Task: estimate the r2SCAN+SOC result for the (11-20) hexagonal Hf-Zr compound HfZr2 surface (P6/mmm, hexagonal) (9.9 Å slab).
Answer: density of states within about 0.2 eV of the Fermi energy 1.306 states/eV per atom

Task: estimate the DFT (PBEsol) result for neutral antisite Ti on the Mo sublattice in tetragonal Ti-Mo-Bi compound Ti2MoBi (P4/mmm, tetragonal) (32-atom supercell, elemental reference states).
Answer: E_form -0.26 eV

Q: What does r2SCAN+SOC give for monoclinic ruthenium bismuth arsenide (RuBiAs) (P21/c, monoclinic)?
A: The density of states within about 0.4 eV of the Fermi energy is 0.602 states/eV per atom.

Q: What does DFT (r2SCAN) give for Ge substituting for Pt in fluorite-type PtAl2 (Fm-3m) (1 in 16)?
A: The density of states within about 0.4 eV of the Fermi energy is 0.350 states/eV per atom.

Task: estimate the DFT (r2SCAN) result for a neutral H interstitial in rhombohedral In2Ga2P3As (R3m, rhombohedral) (48-site supercell) (remark: doubtful).
Answer: calculated width of the largest electronic gap close to E_F 0.299 eV

Q: What does DFT (r2SCAN) give for Re substituting for Si in SiO2 (P6322) (1 in 12) (remark: doubtful: the cell's symmetry or starting geometry may have kept it from a lower structure)?
A: The calculated width of the largest electronic gap close to E_F is 3.286 eV and the calculated gap between the highest occupied and lowest unoccupied levels is 0.000 eV.
In experiments on undoped SiO2 (amorphous, fused silica), the band gap is 9.0 eV (298 K).

Task: estimate the DFT (r2SCAN) result for the (0 0 1) tetragonal Ta-Au compound Ta3Au2 surface (I4/mmm, tetragonal) (22.8 Å slab).
Answer: γ_surf 1.79 J m-2

Q: What does r2SCAN+rVV10 give for PtNi2CuAl4 (P4mm)?
A: The density of states within about 0.2 eV of the Fermi energy is 0.307 states/eV per atom.